First-principles data

Formula	System	Method	Remark	O 1s binding energy (referenced to the vacuum level of the adsorbate-free surface, calibrated to one measured line) [eV]	ΔBE(O 1s) vs. the substrate peak [eV]
a-SiO₂ terminated by OSi(CH3)3 (2.1 nm⁻²) and OH (2.1 nm⁻²)	O atom (in C5H10O2; bonded to H and C; donating an H bond to O) of reacted tBuCOOH (turned into C6H13O2 (with CH3 from the slab, on Si)), surface concentration Γ = 0.69 nm⁻²	HSE06 ΔSCF on r²SCAN+rVV10 geometries	its lab check passed, but had no case like this; one small patch, and a learned potential made the glass; the surface is metastable, as it has a lower form; other products may be lower	537.09	-0.45
chlorinated α-phase Al₂O₃(0001) bearing 5.1 terminal chlorine (Cl) and 5.1 bridging OH groups per nm²	surface O atom (bonded to 3 Al, and to Hf of the adsorbate; 2.4 Å below the adsorbate-free surface's top heavy atom) beside the adsorbed product of the step O-H* + Hf(NEtMe)4 → O-Hf(NEtMe)3* + HNEtMe, surface concentration Γ = 0.73 nm⁻²	PBEsol ΔSCF on r²SCAN+rVV10 geometries	its lab check passed, but had no case like this; the product may have lower forms	537.72	-0.32